Computed values

crystal & space group & method & density [g/cm³] & energy above competing phases [meV/atom] & cohesive energy [eV/atom] & states at Fermi level [per eV per atom] \\
\hline
CrFeGe & Pnma, no. 62 & DFT-r2SCAN & 7.22 & 44 & 4.01 & 0.36 \\
CoAlB & C2/m, no. 12 & DFT-r2SCAN & 5.36 & 103 & 5.09 & 0.17 \\